Calculated properties

Formula; System; Method; Remark; Result
PtS2 monolayer contacted by Ta2Se; -; r²SCAN+rVV10; -; "unrelaxed work of separation W_sep 0.359 J/m^2; interlayer distance 3.176 Å; WF of the contact 3.802 eV; E_vac(with sheet) − E_vac(without sheet) 0.957 eV"
DyH2(111)/SrSiO3(10-1) stack; -; r²SCAN+rVV10; this method failed a lab check: work of separation; W_sep 0.71 J/m^2
Pt(001) contact on GaAs(001) with Ga replaced by Be at the interface; 1.56×10¹⁴ per cm²; r²SCAN; "a nearly equal site gives another shift; a lone dopant may differ; an idealized interface; this method failed its lab check on Si and Ge"; "electron Schottky barrier height 0.55 eV; SBH for holes 0.41 eV"
Bi2Se3(0001) on Ba2ZrS4(001); -; r²SCAN+rVV10 with HSE06 band edges; -; valence band offset (Bi2Se3 relative to Ba2ZrS4) -0.38 eV
GaP(110) on Pb2O3(100); -; r²SCAN+rVV10 with HSE06 band edges; -; "valence band offset (GaP relative to Pb2O3) 0.38 eV; conduction band offset (GaP relative to Pb2O3) 0.61 eV"
InP(110)/CuBr(110) stack; -; r²SCAN+rVV10; -; "W_sep 1.05 J/m^2; min. cross-interface atomic distance 2.17 Å; interfacial dipole shift -0.22 eV"
La2Hf2O7(110)/PbTe(110) stack; -; r²SCAN+rVV10; -; "W_sep 0.44 J/m^2; smallest cross-interface atomic separation 2.29 Å; interface dipole potential step ΔV -1.83 eV"
YP(100)/Ba2ZnO3(001) stack; -; r²SCAN+rVV10; this method failed a lab check: work of separation; W_sep 0.93 J/m^2
Ti3Pt/H-terminated diamond(110) interface; -; r²SCAN with HSE06 band edges; this method failed its lab check; "Schottky barrier to the conduction band 4.86 eV; Schottky barrier to the valence band 0.43 eV"
Y segregated on the Ti site at the C49-TiSi2(131)/Si(111) contact interface; 1.3×10¹⁴ per cm²; r²SCAN; "an idealized interface; this method failed its lab check"; "ΔE (main interface site → interstitial site in Si interior) 4.41 eV; substitutional site energy on the Ti site in the first atomic layer of C49-TiSi2, relative to the main interface site 0.00 eV; impurity energy on the titanium sublattice deep inside C49-TiSi2, measured from the main interface site 1.64 eV"
Al0.4375Ga0.5625N/Al0.125Ga0.875N on AlN(0001); -; HSE06 + SOC; -; "conduction band offset (Al0.125Ga0.875N relative to Al0.4375Ga0.5625N) -0.386 eV; calculated E_g(Al0.4375Ga0.5625N) 4.265 eV; calculated E_g(Al0.125Ga0.875N) 3.584 eV"
Ir(001) on Hf-ended SrHfO3(101) (orthorhombic perovskite structure); -; r²SCAN+rVV10 with HSE06 band edges; -; Schottky barrier to the conduction band 3.13 eV